Calculated properties

crystal; system; theory; remark; highest Γ-point phonon frequency [cm^-1]
L12 Ni₃Pt; +1% biaxial strain in the (001) plane; MEAM (force field); without LO-TO splitting; 276